{"compound": "Mo4SSe4Te3", "space_group": "P3m1", "system": "neutral S vacancy, 48-atom cell", "method": "r2SCAN+D3(BJ)", "remark": "doubtful", "net spin moment of the cell [μB]": 0.234, "largest spin moment on one atom [μB]": 0.077}
{"compound": "SiGe", "space_group": "R-3m, rhombohedral", "system": "neutral germanium antisite on the silicon site (Ge_Si), 64-atom host supercell", "method": "DFT-PBEsol", "mean outward shift of the defect site's first shell of neighbours [Å]": 0.039, "largest shift of a host atom [Å]": 0.039}
{"compound": "YAl₂N₃", "space_group": "Cmc2₁, orthorhombic", "system": "neutral nitrogen vacancy (V_N) (5-fold site), 36-atom host supercell", "method": "DFT-PBEsol", "remark": "doubtful", "net spin moment of the cell [μB]": 0.333, "largest spin moment on one atom [μB]": 0.028}
{"compound": "IrTe₂", "space_group": "C2/m, monoclinic", "system": "(100)-oriented surface, 10.0 Å thick film", "method": "DFT-PBEsol", "mean distance to the nearest neighbour [Å]": 2.578, "distance between the film's outermost nuclei [Å]": 8.453, "shortest distance between two atoms [Å]": 2.525}